Calculations on an interstitial Cl atom in dysprosium oxide Dy2O3 in Ia-3 with DFT (r2SCAN) (remark: the guest may have taken a host atom's site) yield a distance from the Cl atom to its nearest neighbour, Dy (charge 0) of 2.46 Å.